* VIr4Fe3 (I4/mmm): v2-sregTM (remark: not the ground state) magnetic moment per atom 1.0 μB/atom
* gold boride Au4B (No. 166): DFT-r2SCAN density of states within about 0.2 eV of the Fermi energy 0.319 states/eV per atom
* In2Ga2Se3S (Fmm2): DFT-PBEsol formation energy per atom -0.5 eV per atom
* fcc argon: HSE06+D3 V/N 43 Å³/atom
* beta-TeO2 (Pbca), +1.6% uniaxial strain along [001], other dimensions held: rev-vdW-DF2 strain energy 0.306 meV/atom, uniaxial tensile stress (negative in compression) 0.729 GPa
* Cd3BeSeTe3 (No. 38): DFT-HSE06 theoretical bandgap 1.8 eV
* SnGe5Se5Te (No. 10): AM05 theoretical bandgap 0.0 eV
* ordered InP0.4Sb0.6 (No. 71), +1.12% shear strain between [100] and [001]: PET-MAD-S 1.6 (machine-learned potential) strain energy 0.356 meV/atom, tangential stress 0.427 GPa
* Mn-Cu compound Mn5Cu (No. 65): MACE-MPA-0 (machine-learned potential) compression modulus 105 GPa
* VRbS2O8 (No. 12), on the lattice of KVS2O8: DFT-r2SCAN mean nearest-neighbor separation 1.625 Å, mean Rb-site bond distance (CN = 10) 2.966 Å
* KCsGe2As2 (No. 156): DFT-PBEsol compression modulus 33 GPa
* Al2In2PSb3 (No. 99), on the lattice of In2Ga2PSb3: DFT-PBEsol theoretical bandgap 0.0 eV
* antimony telluride (No. 166), -0.75% biaxial strain in the (10-10) plane: rev-vdW-DF2 V/N 32 Å³/atom
* yttrium platinum germanide YPt3Ge (No. 99): DFT-PBEsol (remark: without LO-TO splitting) ω_max(Γ) 303 cm^-1
* AgAu4SbSn2 (No. 25): DFT-r2SCAN V/N 22 Å³/atom
* In5N3As2 (No. 139): rSCAN density of states within about 0.2 eV of the Fermi energy 0.388 states/eV per atom